DFT results

amorphous HfO2 with 6.7 F/nm², reaction Hf(OCH3)* + F* + CH3OH(g) → Hf(OCH3)2* + HF(g) at a top Hf atom (originally bonded to 5 F and 1 O), surface unit cell of 1.19 nm² by RPBE//r2SCAN+rVV10 (remark: not checked against measurements; one patch of a glass that a learned potential made; the surface is metastable, as it has a lower form) → reaction energy for uptake of the ligand 0.40 eV
the gas-phase dissociative ionization e⁻ + Ti(OMe)4 → Ti(OMe)3⁺ + OCH3 + 2 e⁻ by B2GP-PLYP-D3(BJ)//ωB97X-D3(BJ) (remark: not checked against measurements) → 0 K thermochemical limit for the reaction 10.55 eV
a-InGaZnO4 cooled at a rate of 3 × 10¹² K/s, H atom (neighbours In at 1.80 Å (which has 5 O), In at 2.16 Å (3 O); nearest O at 2.42 and 2.65 Å) at an O vacancy holding one H (charge -1; as H on metal; the missing O was bonded to 3 In; nearest metals In at 1.6 Å, In at 2.1 Å, In at 2.2 Å, Ga at 2.9 Å and Ga at 3.5 Å) by LAK on r2SCAN geometries (remark: such values missed their lab check, which had only other elements; a learned potential made the glass; metals trap two of the electrons, and in HSE06 such forms are almost never as stable as charge +1) → nuclear quadrupole coupling constant C_Q of ²H 0.054 MHz, EFG asymmetry parameter η 0.24
SiH3SiH2/Ru(10-11) by rev-vdW-DF2 (remark: this method missed its lab check; some starts fell apart, so it may be short-lived) → ΔE_form (ref. SiH4(g) and H2(g)) -2.73 eV
octafluorocyclobutane adsorbed on bare C54-TiSi2(001), coverage 0.64 per nm², intact by r2SCAN+rVV10 (remark: the thin slab distorts; the surface is metastable, as it has a lower form; at best metastable, as a reacted form is lower in r2SCAN+rVV10) → adsorbate net charge from Bader analysis -0.08 e, ΔΦ -0.22 eV
aqueous conversion of C5H8O2 (singlet, protonated at C) to C5H8O2 (singlet, closed by a hydrogen bond from an acidic OH to another of its oxygens, protonated at carbonyl O), ligand, in any protonation state: acetylacetonate by PBE0-D3(BJ)/SMD//B3LYP-D4 with no outer waters (remark: not checked against measurements) → standard Gibbs free energy change at 25 °C -8.3 kJ mol⁻¹
CsCl-type LuPd by r²SCAN (remark: not checked against measurements) → electron-phonon coupling constant λ 0.289, λtr 0.353, logarithmically averaged phonon energy ħω_log 9.17 meV
hydrolytic cleavage of the silicon–carbon bond in Si(OH)F2-CH2SiH3 (a molecular model for SiC or SiCO) by liquid water, neat H₂O, associative path, 3 added explicit H₂O by ωB97M-V/SMD//B3LYP-D4 (remark: this method missed its lab check) → Gibbs free energy of the reactant complex relative to the separated reactants at 25 °C 12.6 kJ mol⁻¹, Gibbs free energy change for forming the intermediate adduct from the separated reactants at 25 °C 33.5 kJ mol⁻¹, ΔG(TS2) vs. separated reactants (Si–C scission, 2 H transfers, 25 °C) 160.2 kJ mol⁻¹, ΔGPC relative to isolated reactants (T = 25 °C) -64.3 kJ mol⁻¹
fivefold-coordinated site on the α-AlF3 (01-12) surface, top Al atom (originally bonded to 5 F) carrying 3 H (the surface has 3 F fewer), surface unit cell of 1.92 nm² by r2SCAN+rVV10 → q_Bader(Al) 2.50 e, total net charge on the ligands (Bader) -2.33 e, Δz of the Al atom (positive outward) -0.13 angstrom, length of the shortest bond between Al and a surface atom 1.78 angstrom, residual coordination number of the Al atom to the surface 2
gas-phase dissociative electron attachment e⁻ + pyrrolidine → C4H8N⁻ (SMILES [CH]1CCCN1) + H by r2SCAN-D4//ωB97X-D3(BJ) (remark: not checked against measurements) → 0 K thermochemical limit for the reaction 4.05 eV
amorphous Ta2O5 with 4.7 OH per nm², reaction O-[C3H9Si]* + Hf(NMe2)4 → O-Hf(NMe2)3* + [C3H9Si]NMe2 (Hf(NMe2)4 = tetrakis(dimethylamido)hafnium) at a full inhibitor layer of (dimethylamino)trimethylsilane (bound by SiMe3(NMe2) + H* → SiC3H9* + C2H7N; 3.9 per nm²), less one molecule per cell,, 1.27 nm² cell by HSE06-D3(BJ)//r2SCAN+rVV10 (remark: not checked against measurements; one patch of a glass that a learned potential made; the slab has a lower form) → reaction energy with the products still adsorbed, referenced to the separated reactants 0.11 eV, reaction energy between isolated reactants and isolated products -0.46 eV
H2O* → OH* + H* step on a Mo5Si3(110) slab by non-spin-polarized r2SCAN+rVV10//rev-vdW-DF2 (remark: the same calculation in rev-vdW-DF2 missed its lab check; these minima needn't be the lowest) → forward activation energy from the local minimum immediately preceding the transition state 0.560 eV, transition-state energy relative to the local minimum just after it on the reaction path 0.885 eV
one Ta atom filling a monovacancy 2.5 Å beneath the Cu(110) surface by BEEF-vdW on rescaled rev-vdW-DF2 geometries (remark: the same calculation in rev-vdW-DF2 missed its lab check on pure metals) → ΔE_sub (Ta from Ta(s), Cu to Cu(s)) 1.08 eV, energy of the impurity at this site relative to the same kind of site 3.7 Å deep (negative means more stable here) -0.20 eV
reaction SnBr4(g) + e⁻ → SnBr3(g) + Br⁻(g) by B2GP-PLYP-D3(BJ)//ωB97X-D3(BJ) (remark: not checked against measurements) → 0 K thermochemical limit for the reaction -0.31 eV
Ni3Si (Pm-3m), N trapped at a vacancy of Si, N next to 1 Si and 4 Ni, including the vacancy's formation, N taken from N2 gas, removed Si referred to the pure element by r2SCAN+rVV10 on rescaled r2SCAN geometries (remark: not checked against measurements) → heat of solution without zero-point correction 4.61 eV, solution energy including r2SCAN zero-point energy 4.64 eV
amorphous Al2O3 with 7.2 OH/nm², reaction O-H* + Ru(EtCp)2 → O-Ru(EtCp)* + EtCpH (Ru(EtCp)2 = bis(ethylcyclopentadienyl)ruthenium) at a full inhibitor layer of acetic acid (bound by AcOH + OH* → C2H3O2* + H2O; 5.4 per nm²), less one molecule per cell,, 1.11 nm² surface unit cell by ωB97M-V//r2SCAN+rVV10 (remark: not checked against measurements; from a constrained structure, not a true saddle; one patch of a glass that a learned potential made; the reference layer relaxed to a lower form; the slab has a lower form) → transition-state energy relative to the separated reactants 1.61 eV, transition-state energy relative to the adsorbed state 2.58 eV, change in transition-state energy due to the inhibitor (inhibited − uninhibited, most favorable site on each) 0.58 eV